Computed values

crystal & symmetry & case & theory & adsorption energy of H by BEEF-vdW [eV] & adsorption energy of CO by BEEF-vdW [eV] & adsorption energy of H less that of CO by BEEF-vdW [eV] \\
\hline
copper selenophosphate & P-43m, no. 215 & (110) surface & BEEF-vdW, on RPBE's structures & -0.24 & -0.56 & 0.32 \\